DFT results

- hexagonal lanthanum lutetium oxide (space group P-6m2): PET-OMat-S+D3(BJ) (machine-learned potential) C44 22.43 GPa, Voigt-Reuss-Hill Poisson ratio ν_VRH 0.360, longitudinal wave velocity of the polycrystalline aggregate 4.995 km s⁻¹, polycrystalline shear wave velocity 2.333 km s⁻¹, Debye temperature from elastic constants 289.6 K
- ScV3B8 (space group P6/mmm): PET-OMat-S (machine-learned potential) C44 219.0 GPa, Voigt-Reuss-Hill Poisson ratio ν_VRH 0.145, longitudinal wave velocity of the polycrystalline aggregate 10.85 km s⁻¹, polycrystalline shear wave velocity 6.995 km s⁻¹, Debye temperature from elastic constants 1127 K
- rhombohedral Cd1 In2 O6 Si1 (space group R-3): PET-OMAD-S (machine-learned potential) C44 53.46 GPa, Voigt-Reuss-Hill Poisson ratio ν_VRH 0.298, longitudinal wave velocity of the polycrystalline aggregate 6.099 km s⁻¹, polycrystalline shear wave velocity 3.270 km s⁻¹, Debye temperature from elastic constants 483.0 K
- tetragonal Y-Sc-Ta compound YScTa (space group I4mm): SevenNet-l3i5 (machine-learned potential) C44 10.63 GPa, Voigt-Reuss-Hill Poisson ratio ν_VRH 0.442, longitudinal wave velocity of the polycrystalline aggregate 3.786 km s⁻¹, polycrystalline shear wave velocity 1.218 km s⁻¹, Debye temperature from elastic constants 144.2 K